Simulation summary

| Crystal | Space group | Case | Functional | Result |
|---|---|---|---|---|
| BaTiF6 | R-3m | (11-20) surface plane, slab thickness = 14.8 Å | hybrid DFT (HSE06) | avg. NN distance rNN 1.974 angstrom; geometric slab thickness excluding atomic radii 13.80 angstrom; min. internuclear distance 1.822 angstrom |
| TaNiSi | Pnma | (100) surface plane, slab thickness = 12.3 Å | DFT (r2SCAN) | avg. NN distance rNN 2.378 angstrom; geometric slab thickness excluding atomic radii 11.89 angstrom; min. internuclear distance 2.205 angstrom |
| CoNi5 | P4/mmm | (110) surface plane, slab thickness = 6.9 Å | DFT-PBEsol | avg. NN distance rNN 2.390 angstrom; geometric slab thickness excluding atomic radii 5.097 angstrom; min. internuclear distance 2.364 angstrom |
| CdCl2 | R-3m | 2D slab, 2-layer-thick film | r2SCAN+D3(BJ) | avg. NN distance rNN 2.643 angstrom; thickness excluding van der Waals radii 8.782 angstrom; average interlayer spacing 5.884 angstrom |
| Nb2RuAl3 | P63/mmc | (10-10) surface plane, slab thickness = 4.5 Å | DFT (r2SCAN) | avg. NN distance rNN 2.489 angstrom; geometric slab thickness excluding atomic radii 2.878 angstrom; min. internuclear distance 2.462 angstrom |
| CaLa4Au5 | - | (110) slab, film thickness ~10 Å, {110}-oriented with respect to the parent cubic axes, Sr in place of the outermost Ca | DFT-PBEsol | avg. NN distance rNN 3.043 angstrom; thickness excluding van der Waals radii 8.186 angstrom; minimum distance d_min from a substitution site to any atom in the rest of the slab 3.186 angstrom |
| ordered In0.25Al0.75N | R3m | (11-20) surface plane, slab thickness = 4.8 Å | hybrid DFT (HSE06) | avg. NN distance rNN 1.851 angstrom; geometric slab thickness excluding atomic radii 3.667 angstrom; min. internuclear distance 1.780 angstrom |
| ordered Cd0.75Zn0.25S0.25Te0.75 | R3m | (11-20) surface plane, slab thickness = 11.0 Å | hybrid DFT (HSE06) | avg. NN distance rNN 2.631 angstrom; geometric slab thickness excluding atomic radii 9.646 angstrom; min. internuclear distance 2.465 angstrom |